When a Fm3̄m TbAs(100)/Fm3̄m SrS(100) stack is calculated with r²SCAN+rVV10, the shortest interfacial contact distance is 2.91 Å and the interfacial dipole energy is 1.37 eV.
We ran r²SCAN+rVV10 with HSE06 band edges on I4/m Nb₅Se₄(110) on I4̄2d AgInSe₂(110) (remark: this method failed a lab check: a barrier's change between two metals on one substrate) and found that its n-type barrier height is -0.0633 eV and its p-type barrier height is 0.946 eV.
When beta-ZrSi (Cmcm) is calculated with GGA-PBEsol, the magnetic moment is 0.0 Bohr magnetons per atom.
We ran a dielectric-dependent hybrid+SOC on PbGeO₃/NaSbO₃, strained to La₀.₅Y₀.₅AlO₃ (001) and found that its barrier height for holes going from PbGeO₃ to NaSbO₃ is 2.21 eV, its calculated band gap Eg of PbGeO₃ is 0.929 eV and its calculated band gap Eg of NaSbO₃ is 4.31 eV.
We ran r²SCAN+rVV10 with HSE06 band edges on Fd3̄m Si(110) grown on R3̄m KPrO₂(101̄4) (remark: 4f levels left out) and found that its barrier height for holes going from Si to KPrO₂ is 1.77 eV and its barrier height for electrons going from KPrO₂ to Si is -2.14 eV.
When a Fm3̄m BaF₂(111)/P6₃mc CdS(0001)A stack, fit 2 is calculated with r²SCAN+rVV10, the work of separation per unit area is 0.604 J/m², the shortest interfacial contact distance is 2.37 Å and the interfacial dipole energy is -0.810 eV.
When GaAs₀.₆₈₇₅Sb₀.₃₁₂₅/In₀.₀₆₂₅Al₀.₈₇₅Ga₀.₀₆₂₅As, strained to In₀.₁₂₅Al₀.₈₇₅As (001) is calculated with HSE06+SOC, the barrier height for electrons going from GaAs₀.₆₈₇₅Sb₀.₃₁₂₅ to In₀.₀₆₂₅Al₀.₈₇₅Ga₀.₀₆₂₅As is 0.165 eV, the barrier height for holes going from GaAs₀.₆₈₇₅Sb₀.₃₁₂₅ to In₀.₀₆₂₅Al₀.₈₇₅Ga₀.₀₆₂₅As is 0.893 eV, the calculated band gap Eg of GaAs₀.₆₈₇₅Sb₀.₃₁₂₅ is 0.867 eV and the calculated band gap Eg of In₀.₀₆₂₅Al₀.₈₇₅Ga₀.₀₆₂₅As is 1.93 eV.
We ran r²SCAN+rVV10 on a F4̄3m AlSb(110)/R3̄m RbSmS₂(101̄4) stack and found that its work of separation per unit area is 0.506 J/m², its shortest interfacial contact distance is 2.35 Å and its interfacial dipole energy is 1.58 eV.
When GaN/In₀.₁₈₇₅Al₀.₄₃₇₅Ga₀.₃₇₅N, strained to GaN (0001) is calculated with HSE06+SOC, the barrier height for electrons going from GaN to In₀.₁₈₇₅Al₀.₄₃₇₅Ga₀.₃₇₅N is -0.0263 eV, the calculated band gap Eg of GaN is 3.22 eV and the calculated band gap Eg of In₀.₁₈₇₅Al₀.₄₃₇₅Ga₀.₃₇₅N is 3.27 eV.
We ran r²SCAN+rVV10 on a P6₃/mmc Ti₂GaN(0001)/P6₃/mmc BN(0001) stack (remark: this method failed a lab check: work of separation) and found that its work of separation per unit area is 0.933 J/m².
We ran r²SCAN+rVV10 on a Pm3̄m SrTiO₃(100)/I4₁/amd In₂S₃(001) stack and found that its work of separation per unit area is 0.987 J/m², its shortest interfacial contact distance is 2.23 Å and its interfacial dipole energy is -3.34 eV.
When In₀.₅Ga₀.₅As₀.₅₆₂₅P₀.₄₃₇₅/Al₀.₈₇₅Ga₀.₁₂₅As, strained to GaAs (001) is calculated with HSE06+SOC, the barrier height for electrons going from In₀.₅Ga₀.₅As₀.₅₆₂₅P₀.₄₃₇₅ to Al₀.₈₇₅Ga₀.₁₂₅As is 0.320 eV, the barrier height for holes going from In₀.₅Ga₀.₅As₀.₅₆₂₅P₀.₄₃₇₅ to Al₀.₈₇₅Ga₀.₁₂₅As is 0.383 eV, the calculated band gap Eg of In₀.₅Ga₀.₅As₀.₅₆₂₅P₀.₄₃₇₅ is 1.26 eV and the calculated band gap Eg of Al₀.₈₇₅Ga₀.₁₂₅As is 1.96 eV.
We ran r²SCAN+rVV10 with HSE06 band edges on Fm3̄m NaCl(110) grown on Fd3̄m MgSc₂S₄(110), fit 2 and found that its barrier height for holes going from NaCl to MgSc₂S₄ is -1.44 eV and its barrier height for electrons going from MgSc₂S₄ to NaCl is 2.64 eV.
When a Fm3̄m HfO₂(110)/C2/c Ta₂O₅(100) stack is calculated with r²SCAN+rVV10, the work of separation per unit area is 2.40 J/m², the shortest interfacial contact distance is 1.97 Å and the interfacial dipole energy is -2.79 eV.
When MgY on amorphous HfSiO4 is calculated with r²SCAN with HSE06 band edges (remark: a learned potential made the glass; doubtful), the p-type barrier height is 5.17 eV.
When the (110) Sc₆In₂O surface (Fm3̄m) is calculated with r²SCAN, the surface energy per unit area is 1.3 J/m².
We ran r²SCAN+rVV10 with HSE06 band edges on Pnma SrGd₂O₄(100) grown on C2/m Zn₂V₂O₇(021) (remark: 4f levels left out) and found that its barrier height for holes going from SrGd₂O₄ to Zn₂V₂O₇ is 2.38 eV and its barrier height for electrons going from Zn₂V₂O₇ to SrGd₂O₄ is 4.02 eV.
We ran r²SCAN+rVV10 with HSE06 band edges on F4̄3m CdTe(100) grown on Fm3̄m CaO(100) and found that its barrier height for holes going from CdTe to CaO is 1.49 eV and its barrier height for electrons going from CaO to CdTe is -2.54 eV.
When Pbam Ru5Si3(110) on F-43m InSb(110) is calculated with r²SCAN+rVV10, the shortest interfacial contact distance is 2.59 Å and the interfacial dipole energy is 0.585 eV.
When Fm3̄m NaI(100) grown on I4/mmm Ca₄P₂O(001) is calculated with r²SCAN+rVV10 with HSE06 band edges, the barrier height for holes going from NaI to Ca₄P₂O is -1.56 eV and the barrier height for electrons going from Ca₄P₂O to NaI is 0.869 eV.
When a Mg(101̄0) contact to 1L-WSi₂N₄ is calculated with r²SCAN+rVV10 with HSE06 band edges (remark: this method failed a lab check: a barrier's change between two contacts, against spectra), the n-type barrier height is 0.440 eV and the p-type barrier height is 2.25 eV.
When R3̄c AlF₃(112̄0) grown on P4₂/mcm AgTaF₆(102), fit 3 is calculated with r²SCAN+rVV10 with HSE06 band edges, the barrier height for holes going from AlF₃ to AgTaF₆ is -4.57 eV and the barrier height for electrons going from AgTaF₆ to AlF₃ is 0.981 eV.
When P4₁2₁2 SiO₂(101) grown on P6₃/mmc BN(0001) is calculated with r²SCAN+rVV10 with HSE06 band edges, the barrier height for holes going from SiO₂ to BN is -2.64 eV and the barrier height for electrons going from BN to SiO₂ is -0.606 eV.
We ran r²SCAN+rVV10 on monolayer MoTeS stacked on monolayer PdSe₂ and found that its E_bind is 16.3 meV/Å², its interface spacing is 3.21 Å and its interface dipole potential step is 0.101 eV.
When a P3̄m1 Co₂AlSi₂(112̄0)/P2₁/c ZrO₂(111̄) stack is calculated with r²SCAN+rVV10 (remark: this method failed a lab check: work of separation), the work of separation per unit area is 1.24 J/m².
We ran r²SCAN+rVV10 on a Pm3̄m LaSn₃(110)/P6₃/mmc BN(0001) stack, fit 2 (remark: this method failed a lab check: work of separation) and found that its work of separation per unit area is 0.327 J/m².
We ran r²SCAN+rVV10 with HSE06 band edges on Fm3̄m SrF₂(111) grown on I4/mmm XeF₂(110) and found that its barrier height for holes going from SrF₂ to XeF₂ is -1.27 eV and its barrier height for electrons going from XeF₂ to SrF₂ is 3.92 eV.
When a Fm3̄m Al(110)/Pm3̄m KZnF₃(110) stack, fit 2 is calculated with r²SCAN+rVV10, the shortest interfacial contact distance is 1.74 Å and the interfacial dipole energy is -0.791 eV.
When the BeTe(001)/PtSi interface is calculated with r²SCAN with HSE06 band edges (remark: this method failed a lab check: a barrier's change between two contacts on one III–V crystal; this method failed a lab check: a barrier's change between two nitrides or other such compounds on Si or Ge), the n-type barrier height is 2.01 eV and the p-type barrier height is 0.395 eV.
When P21/m MoTe2(001) on Fm-3m MgO(100) is calculated with r²SCAN+rVV10 with HSE06 band edges (remark: this method failed a lab check: a barrier's change between two metals on one substrate), the n-type barrier height is 4.94 eV and the p-type barrier height is 1.75 eV.
We ran r²SCAN+rVV10 on a Pm3̄m VRh₃(100)/Pm3̄m SrTiO₃(100) stack and found that its shortest interfacial contact distance is 1.95 Å and its interfacial dipole energy is 0.764 eV.
We ran r²SCAN+rVV10 on a P3̄m1 NiTe₂(0001)/I4̄2d CuAlTe₂(110) stack and found that its shortest interfacial contact distance is 2.65 Å and its interfacial dipole energy is -0.0963 eV.